First-principles data

CrSnO2 (chromium tin oxide) (P6_3/mmc, no. 194) by DFT (r2SCAN) → net magnetic moment μ 0.75 μ_B/atom
intermetallic NbZn2Mg (P4/mmm, no. 123) by rMS-RPBEl → ΔEf -0.05 eV/atom
AgZnGe (F-43m) by SevenNet-l3i5 (machine-learned potential) (remark: without LO-TO splitting) → top zone-centre optical mode 147 cm-1
intermetallic Pd5Au (P4/mmm, no. 123) by PET-OMat-S (machine-learned potential) → G_VRH 36.16 GPa, Hill Young's modulus EH 100.7 GPa, C11 223.3 GPa, C12 101.7 GPa, C13 145.5 GPa, C33 177.1 GPa
intermetallic NbCo2Zn (Fm-3m, no. 225), -1.2% (001) biaxial strain by DFT (LDA) (remark: doubtful) → mean atomic volume 12.2 Å3/atom
Y2InSe (yttrium indium selenide) (R-3m, no. 166) by DFT-PBEsol → mean atomic volume 25.6 Å3/atom
CsPbIrH6 (P3m1) by RPA@r2SCAN → ΔEf -0.10 eV/atom
MnTa2O6 (C2/m) by DFT (r2SCAN) → ρ_calc 7.478 g/cm³, average distance from each atom to its closest neighbor 1.891 angstrom, unit-cell edge length a 9.883 angstrom, lattice parameter b 3.774 angstrom, unit-cell parameter c 6.768 angstrom, interaxial angle β in the conventional cell 115.6 deg [measured: MnTa2O6 (tantalite, Pbcn): density = 8.1 g/cm³]
cadmium metastannate (R3c, no. 161) by DFT-PBEsol (remark: doubtful) → average ε∞ 5.307, long-wavelength refractive index n∞ averaged over polarisation directions 2.304
intermetallic Ta2NiAl3 (R-3m, no. 166) by hybrid DFT (HSE06) → ΔEf -0.53 eV/atom
intermetallic MgPt2Al (I4/mmm, no. 139) by r2SCAN+SOC → theoretical bandgap 0.00 eV
MnCo2Sn (Fm-3m), -3% uniaxial strain along [110] by hybrid DFT (HSE06) (remark: doubtful) → lowest zone-centre optic mode frequency (negative when imaginary) 151.8 cm-1